Ni3Al (Pm-3m), C trapped at a vacancy of Ni, C next to 5 Ni | PBEsol on rescaled r²SCAN geometries (remark: not checked against measurements; run without spin, though r2SCAN would give the crystal moments) | vacancy trapping energy of interstitial carbon neglecting zero-point energy (positive when trapping is favorable) 0.10 eV | C–vacancy binding energy (relative to interstitial C, positive for attraction, with r2SCAN ZPE correction) 0.12 eV